Computed values

With r²SCAN ΔSCF on r²SCAN+rVV10 geometries, we obtain for a C atom (in C4H12HfN2; bonded to 3 H and N; one of 4 alike) of the adsorbed product of the step Hf(NMe2)3* → Hf(NMe2)2* + NMe2* (earlier: Hf(NMe2)4 dissociates at its bond to NMe2) on clean monoclinic HfO₂(1̄11) surface (coverage 0.76 × 10¹⁴ cm⁻²) (remark: not checked against measurements; the product may have lower forms) a core-level C 1s binding-energy shift (relative to C bonded to 3 H and N in gaseous Hf(NMe2)4, a mean over 8 such atoms) of -0.62 eV, an initial-state part of the C 1s shift (relative to C bonded to 3 H and N in gaseous Hf(NMe2)4, a mean over 8 such atoms) of 0.55 eV and a final-state (screening) part of the C 1s shift (relative to C bonded to 3 H and N in gaseous Hf(NMe2)4, a mean over 8 such atoms) of -1.17 eV. With HSE06 ΔSCF on r²SCAN+rVV10 geometries, we obtain for a C atom (bonded to 3 H and N; one of 4 alike) of intact adsorbed SiMe2(NMe2)2 on pristine β-Si₃N₄(0001) (coverage 0.67 × 10¹⁴ cm⁻²) (remark: not checked against measurements; the surface is metastable, as it has a lower form; at best metastable, as a reacted form is lower) a core-level C 1s binding-energy shift (relative to C bonded to 3 H and N in gaseous SiMe2(NMe2)2) of 0.20 eV.